crystal, space group, method, shear modulus [GPa], Young's modulus [GPa]
Sr3GaTe4, R-3m, r²SCAN, 18, 45
Co47BeSi23B, Pm, r²SCAN, 111, 288
Fe4AlSi3, P4/mmm, r²SCAN, 166, 410
Ta3W3Re2C5N3, Pmm2, r²SCAN, 283, 684
CuVMoS4, P21/c, r²SCAN, 52, 131
Cs2Au2TiTe4, P42/mcm, r2SCAN+rVV10, 14, 37
W2Fe7Ga3, Immm, r²SCAN, 86, 220
Mg2Zr5N8, F222, r²SCAN, 125, 308
NiZnP, F-43m, r²SCAN, 26, 73
Lu9V6C14, C2/m, r²SCAN, 130, 312
ScGa3Al2, P-3m1, r²SCAN, 33, 87
LuNi4As2, P4_2/mnm, r²SCAN, 68, 179
ScFeSi2, Pbam, r²SCAN, 97, 230
Co2O3, R-3c, r2SCAN+U, 172, 428
Na7TlCl8, P4/mmm, r2SCAN+rVV10, 14, 37
CaLaAl2Si2, P-6m2, r²SCAN, 49, 117